DFT results

Calculations on H(ads) on Ru(0001) predosed with O to 12.6 atoms per nm² (supercell area of 1.59 nm²) with rev-vdW-DF2 (remark: this method missed its lab check on clean surfaces) yield a formation energy (against H2(g)) of -0.11 eV.